Simulation summary

CuAu-I ordered InGaAs2 [P-4m2], interstitial H next to interstitial H, In and Ga in alternate (001) planes (the real alloy is mostly random), charge 0, Cs symmetry, local vibrational mode: the 4th highest of 4, mainly a rattling of the whole H2 molecule; r2SCAN; Δω_harm (H → D at both defect H atoms) -173.1 1/cm; ν(H)/ν(D) (harmonic, H → D at both defect H atoms) 1.399
wurtzite AlN, Si dopant on an Al site complexed with a Si dopant on an Al site (Si_Al–Si_Al), charge 0, C1 but nearly Cs symmetry, local vibrational mode: the 2nd highest of 2, mostly of atoms other than the defect's Si and Si, in a phonon gap; r2SCAN (remark: its lab check passed, but had no case like this); isotopic shift of the harmonic frequency on replacing both ²⁸Si atoms of the defect with ³⁰Si -0.9 1/cm
c-Si, C in an interstitial position complexed with Sn at a substitutional site (C_i–Sn_Si), charge -1, Cs symmetry, local vibrational mode: the 2nd highest of 4 found about its light atoms; r2SCAN (remark: the defect has a further local mode, which wasn't calculated); ¹²C→¹³C isotope shift of the harmonic frequency for the defect's C atom -25.1 1/cm; isotopic shift Δν in the harmonic approximation (³⁰Si relative to ²⁸Si at a site 1.76 Å from the C of the defect) -5.2 1/cm
3C-SiC, B dopant on a Si site complexed with a B dopant on a Si site (B_Si–B_Si), 3C polytype, charge 0, Cs symmetry, local vibrational mode: the 4th highest of 4, mostly of atoms other than the defect's B and B, in a phonon gap; r2SCAN (remark: its lab check passed, but had no case like this); harmonic frequency shift Δω of the defect with a ¹⁰B–¹⁰B pair relative to ¹¹B–¹¹B 2.3 1/cm
zinc blende InP, S dopant on a P site complexed with a N dopant on a P site (S_P–N_P), charge +1, Cs symmetry, local vibrational mode: the highest of 3, mainly a stretch of In-N; r2SCAN; harmonic ¹⁴N → ¹⁵N isotope shift for the defect N atom -14.6 1/cm
rutile SnO2 [P42/mnm], N on O's site next to interstitial H, charge 0, Cs symmetry, local vibrational mode: the 2nd highest of 4, a bend or wag of H across its bond to N; r2SCAN; Δω_harm (H→D at the defect) -321.5 1/cm; harmonic H/D frequency ratio with the defect's H replaced by D 1.357; harmonic ¹⁴N → ¹⁵N isotope shift for the defect N atom -1.6 1/cm
wurtzite ZnO [P63mc], Na on Zn's site next to Si on Zn's site, charge +1, C1 symmetry, local vibrational mode: the 4th highest of 4, mostly of atoms other than the defect's Si; r2SCAN (remark: its lab check passed, but had no case like this); Δω_harm (²⁸Si→³⁰Si at defect Si) -0.9 1/cm
diamond-cubic Ge [Fd-3m], C on Ge's site next to interstitial F, at the measured lattice, charge +1, Cs symmetry, local vibrational mode: the 3rd highest of 4, mainly a stretch of Ge-F; r2SCAN; ¹²C→¹³C isotope shift of the harmonic frequency for the defect's C atom -3.6 1/cm
zinc blende ZnTe, P dopant on a Te site complexed with a Cl dopant on a Te site (P_Te–Cl_Te), charge 0, Cs symmetry, local vibrational mode: the 6th highest of 9, mostly of atoms other than the defect's P and Cl, in a phonon gap; r2SCAN (remark: its lab check passed, but had no case like this); Δω (³⁵Cl → ³⁷Cl), harmonic, at the defect's Cl atom -0.1 1/cm
HfZrO4 [Pc], C on O's site next to N on O's site, polar orthorhombic phase, Hf and Zr in alternate (001) planes, charge +3, at a 4-fold site of O and a 3-fold site of O, C1 symmetry, local vibrational mode: the 3rd highest of 3; r2SCAN (remark: its lab check passed, but had no case like this; the structure may be metastable in r2SCAN; may lie within the host's longitudinal optical band); harmonic ¹⁴N → ¹⁵N isotope shift for the defect N atom -10.2 1/cm; ¹²C→¹³C isotope shift of the harmonic frequency for the defect's C atom -2.4 1/cm; ¹⁶O → ¹⁸O isotope shift of the harmonic frequency for an O atom 1.37 Å from the defect C atom -19.8 1/cm
HfO2 [Pca21], C on O's site next to Sc on Hf's site, charge +3, at a 3-fold site of O, C1 symmetry, local vibrational mode: the 2nd highest of 3, an asymmetric O-C-O stretch; r2SCAN (remark: its lab check passed, but had no case like this); ¹²C→¹³C isotope shift of the harmonic frequency for the defect's C atom -29.6 1/cm; ¹⁶O → ¹⁸O isotope shift of the harmonic frequency for an O atom 1.33 Å from the defect C atom -16.2 1/cm
zinc-blende GaP [F-43m], Si on Ga's site, charge +1, Td symmetry, local vibrational mode: the only one, 3-fold degenerate; r2SCAN; Δω_harm (²⁸Si→³⁰Si at defect Si) -8.3 1/cm
zinc-blende GaAs [F-43m], As on Ga's site next to B on Ga's site, charge +2, Cs symmetry, local vibrational mode: the highest of 3; r2SCAN; change in harmonic wavenumber when the defect's boron-11 atom is replaced by boron-10 23.5 1/cm
α-Al2O3, C dopant on an Al site complexed with a C dopant on an Al site (C_Al–C_Al), charge +4, Ci symmetry, local vibrational mode: the 2nd highest of 6, shared by the defect's C and C; r2SCAN (remark: its lab check passed, but had no case like this); change in harmonic wavenumber when both of the defect's carbon-12 atoms are replaced by carbon-13 -41.7 1/cm
wurtzite GaN [P63mc], P on N's site next to interstitial N, charge 0, Cs symmetry, local vibrational mode: the highest of 4, shared by the defect's N and P; r2SCAN; harmonic ¹⁴N → ¹⁵N isotope shift for the defect N atom -22.6 1/cm
monoclinic ZrO2, Y dopant on a Zr site complexed with a C dopant on an O site (Y_Zr–C_O), charge +2, at a 3-fold site of O, C1 symmetry, local vibrational mode: the 2nd highest of 2, mainly a stretch of O-C; r2SCAN (remark: its lab check passed, but had no case like this); ¹²C→¹³C isotope shift of the harmonic frequency for the defect's C atom -22.5 1/cm; ¹⁶O → ¹⁸O isotope shift of the harmonic frequency for an O atom 1.41 Å from the defect C atom -15.4 1/cm
Cu2O [Pn-3m], interstitial H, charge +1, Cs symmetry, local vibrational mode: the 2nd highest of 6 found about its light atoms, a bend or wag of H across its bond to O; r2SCAN (remark: the structure may be metastable in r2SCAN); ¹⁶O → ¹⁸O isotope shift of the harmonic frequency for an O atom 0.98 Å from the defect H atom -3.0 1/cm
hexagonal La2O3 [P-3m1], Sr on La's site next to interstitial H, charge 0, C1 symmetry, local vibrational mode: the highest of 3, mainly a stretch of O-H; r2SCAN (remark: rough, as the stretch pulls hard on its neighbours); Δω_harm (H→D at the defect) -953.4 1/cm; harmonic H/D frequency ratio with the defect's H replaced by D 1.372; ¹⁶O → ¹⁸O isotope shift of the harmonic frequency for an O atom 0.97 Å from the defect H atom -12.1 1/cm
2H-WSe2, Nb dopant on a W site complexed with a N dopant on a Se site (Nb_W–N_Se), 2H polytype, at the measured lattice, charge -1, Cs symmetry, local vibrational mode: the highest of 3; r2SCAN; harmonic ¹⁴N → ¹⁵N isotope shift for the defect N atom -19.0 1/cm
Si2N2O [Cmc21], B on Si's site next to N on O's site, charge +2, C1 symmetry, local vibrational mode: the highest of 2, shared by the defect's B and N; r2SCAN (remark: its lab check passed, but had no case like this; the ground state's spin is unsure); harmonic ¹⁴N → ¹⁵N isotope shift for the defect N atom -4.9 1/cm; change in harmonic wavenumber when the defect's boron-11 atom is replaced by boron-10 39.9 1/cm; ν_harm(¹⁵N) − ν_harm(¹⁴N) for substitution of one N at a distance of 1.38 Å from the defect B -10.7 1/cm
HfSiO4 [I41/amd], F on O's site next to P on Si's site, charge -4, C1 symmetry, local vibrational mode: the highest of 3, mainly a stretch of O-P, in a phonon gap; r2SCAN (remark: its lab check passed, but had no case like this); ¹⁶O → ¹⁸O isotope shift of the harmonic frequency for an O atom 1.67 Å from the defect P atom -14.5 1/cm
sphalerite-type CdTe, H in an interstitial position complexed with a P dopant on a Te site (H_i–P_Te), charge 0, C3v symmetry, local vibrational mode: the 2nd highest of 4, a bend or wag of H across its bond to P, 2-fold degenerate; r2SCAN (remark: the structure may be metastable in r2SCAN); Δω_harm (H→D at the defect) -125.3 1/cm; harmonic H/D frequency ratio with the defect's H replaced by D 1.336
zircon-type ZrSiO4, P dopant on a Si site complexed with a N dopant on an O site (P_Si–N_O), charge 0, Cs symmetry, local vibrational mode: the 2nd highest of 2, in a phonon gap; r2SCAN (remark: its lab check passed, but had no case like this; may lie within the host's longitudinal optical band); harmonic ¹⁴N → ¹⁵N isotope shift for the defect N atom -5.0 1/cm
molybdenite (MoS2) [P63/mmc], Se dopant on a S site complexed with an O dopant on a S site (Se_S–O_S), 2H polytype, at the measured lattice, charge 0, C1 symmetry, local vibrational mode: the highest of 4; r2SCAN; ν_harm(¹⁸O) − ν_harm(¹⁶O) for isotopic substitution of the defect O -26.2 1/cm
wurtzite BeO [P63mc], vacant Be site complexed with a B dopant on a Be site (Va_Be–B_Be), charge -1, Cs symmetry, local vibrational mode: the only one, mainly a stretch of O-B; r2SCAN (remark: its lab check passed, but had no case like this; may lie within the host's longitudinal optical band); change in harmonic wavenumber when the defect's boron-11 atom is replaced by boron-10 30.1 1/cm; ¹⁶O → ¹⁸O isotope shift of the harmonic frequency for an O atom 1.42 Å from the defect B atom -10.1 1/cm
c-BN, H in an interstitial position complexed with an O dopant on a N site (H_i–O_N), charge 0, C3v symmetry, local vibrational mode: the highest of 2, mainly a stretch of B-H; r2SCAN; Δω_harm (H→D at the defect) -834.2 1/cm; harmonic H/D frequency ratio with the defect's H replaced by D 1.372; vibrational isotope shift Δν in the harmonic approximation with one B lying 1.12 Å from the defect's H changed from ¹¹B to ¹⁰B 8.2 1/cm
rutile TiO2 [P42/mnm], H in an interstitial position complexed with a Ga dopant on a Ti site (H_i–Ga_Ti), charge 0, C1 symmetry, local vibrational mode: the highest of 2, mainly a stretch of O-H; r2SCAN (remark: the perfect host has unstable modes in r2SCAN); Δω_harm (H→D at the defect) -964.2 1/cm; harmonic H/D frequency ratio with the defect's H replaced by D 1.375; ¹⁶O → ¹⁸O isotope shift of the harmonic frequency for an O atom 0.98 Å from the defect H atom -11.2 1/cm
cubic AlAs, Te dopant on an As site complexed with a C dopant on an As site (Te_As–C_As), charge 0, Cs symmetry, local vibrational mode: the 12th highest of 13 found about its light atoms, mostly of atoms other than the defect's C, in a phonon gap; r2SCAN (remark: its lab check passed, but had no case like this; further local modes may be missing); ¹²C→¹³C isotope shift of the harmonic frequency for the defect's C atom -1.1 1/cm